Simulation summary

MoCl5 on an initially clean (100) surface of TiN, 0.86 intact molecules per nm² by r2SCAN+rVV10 => shortest Cl_ads–Ti_surf bond distance 2.43 Å, shortest Mo_ads–N_surf bond distance 2.24 Å, largest change in Mo-Cl bond length on adsorption 0.224 Å
adsorbed HfCl4 on clean anatase-TiO2(001), 0.78 intact molecules per nm² by r2SCAN+rVV10 (remark: the real surface's reconstruction is left out; a bond of the surface opens) => shortest Cl_ads–Ti_surf bond distance 2.34 Å, shortest Hf_ads–O_surf bond distance 1.98 Å, largest change in Hf-Cl bond length on adsorption 0.352 Å